{"compound": "CdPbTe₂", "space_group": "P3m1", "method": "B3LYP", "calculated VBM–CBM gap [eV]": 1.7}
{"compound": "h-BN", "space_group": "P6₃/mmc", "system": "applied [112̄0]–[11̄00] shear of +1.5%", "method": "non-SCC DFTB+LJ (tight binding)", "CBM effective mass [m_0]": 0.57}
{"compound": "Ba₂ZrNbO₆", "space_group": "P4/mmm", "method": "DFT (PBE)", "DOS near E_F (about ±0.2 eV) [states/eV per atom]": 0.236, "modulus of rigidity (Hill average) [GPa]": 89.87, "modulus of elasticity (Hill average) [GPa]": 226.6, "c11 [GPa]": 303.4, "c12 [GPa]": 84.47, "c13 [GPa]": 87.42}
{"compound": "Ag2CuSn3", "space_group": "P63/mmc", "method": "r2SCAN meta-GGA", "ρ_calc [g cm⁻³]": 8.142, "avg. NN distance r_NN [Å]": 2.710, "a [Å]": 4.284, "unit-cell edge length c [Å]": 16.31, "average nearest-neighbor distance at the 8-coordinate Ag site [Å]": 2.844}